1. SnGe10C3 [Imm2]: r2SCAN calculated bandgap 0.00 eV
2. In2Si2O7 [Fd-3m]: HSE06 calculated bandgap 3.78 eV
3. PtAgF6 [C2/m]: OFR2 calculated bandgap 0.00 eV
4. ordered AlP0.2As0.4Sb0.4 [I-4m2]: HSEsol calculated bandgap 1.44 eV
5. Ge2Te3 [P1], at the lattice parameters of Sn2Te3: HSE06 calculated bandgap 0.79 eV
6. MgCdZn4Te6 [P3m1]: RS-DDH calculated bandgap 1.86 eV
7. Hf5RhIr4 [P4/mmm], on the lattice of Hf5RhCo4: r2SCAN-L calculated bandgap 0.00 eV
8. KAg3ZrSe2S2 [Cmm2]: GLLB-SC calculated bandgap 2.39 eV
9. Si2H2Cl4 [P2_1/c]: HSE06+D3(BJ) calculated bandgap 5.78 eV
10. ordered Sc0.25Al0.75N [R3m]: r2SCAN calculated bandgap 3.48 eV
11. ordered Sn0.25Ge0.5Si0.25S2 [P-4], at the lattice parameters of SnGe2SiSe8: PBE0-1/3 calculated bandgap 4.72 eV
12. Sc3FeO6 [Cmc2_1], ↑↓↑↓ spin stacking of (001) planes: HSE06 calculated bandgap 4.04 eV